Within DFT (r2SCAN), LiNbO3-type magnesium metatitanate is found to have a r2SCAN-BTE phonon thermal conductivity at 300 K, maximised over all directions of 12.62 W/m-K.

KAlTe2 (space group I4/mcm) was studied in DFT (r2SCAN), where its r2SCAN-BTE phonon thermal conductivity at 300 K, maximised over all directions equals 3.85 W/m-K and its r2SCAN isotope effect P = (κ_pure − κ_nat)/κ_nat on the lattice thermal conductivity at 300 K equals 1.19 %.

Within r2SCAN+rVV10, InAsSe (space group Pbam) (temperature: 300) is found to have a r2SCAN-BTE phonon thermal conductivity at 300 K, maximised over all directions of 10.75 W/m-K, an isotope-pure κph at T = 300 K, averaged over directions (BTE, r2SCAN) of 4.40 W/m-K, a 4-phonon to total scattering rate ratio for heat-carrying modes (phonon BTE, r2SCAN, 300 K) of 10.5 %, a phonon mean free path at 50% cumulative lattice thermal conductivity at 300 K (BTE, r2SCAN) of 38.4 nm, a κ_lat along the a axis at 300 K from the phonon Boltzmann equation in r2SCAN of 0.82 W/m-K and a b-axis lattice thermal conductivity at 300 K from the Boltzmann transport equation with r2SCAN of 1.44 W/m-K.

arsenopyrite-type RuSbTe was studied in r2SCAN+rVV10, where its r2SCAN-BTE phonon thermal conductivity at 300 K, maximised over all directions equals 19.82 W/m-K.

CaV2O6 (space group Pbcn) was studied in DFT (r2SCAN), where its r2SCAN-BTE phonon thermal conductivity at 300 K, maximised over all directions equals 5.27 W/m-K.

Mg2Zn3SeS4 (space group Cm) (temperature: 300) was studied in r2SCAN+rVV10, where its r2SCAN-BTE phonon thermal conductivity at 300 K, maximised over all directions equals 12.45 W/m-K, its isotope-pure κph at T = 300 K, averaged over directions (BTE, r2SCAN) equals 10.74 W/m-K, its 4-phonon to total scattering rate ratio for heat-carrying modes (phonon BTE, r2SCAN, 300 K) equals 8.6 %, its phonon mean free path at 50% cumulative lattice thermal conductivity at 300 K (BTE, r2SCAN) equals 162.0 nm, its κ_lat along the a axis at 300 K from the phonon Boltzmann equation in r2SCAN equals 10.13 W/m-K and its b-axis lattice thermal conductivity at 300 K from the Boltzmann transport equation with r2SCAN equals 12.45 W/m-K.

Within DFT (r2SCAN), lithium borocarbide (space group P63/mmc) is found to have a r2SCAN-BTE phonon thermal conductivity at 300 K, maximised over all directions of 128.79 W/m-K.

Within DFT (r2SCAN), Cu2GaAlTe2S2 (space group C2) is found to have a r2SCAN-BTE phonon thermal conductivity at 300 K, maximised over all directions of 5.36 W/m-K.